{"formula": "diffusion of the pair of substitutional Ti and a vacancy on Ni sites along the Σ5 (310)[001] symmetric tilt grain boundary in CsCl-type NiAl", "xc": "RPBE", "remark": "not checked against measurements", "segregation energy from the same defect in bulk NiAl (negative if bound) [eV]": -1.72}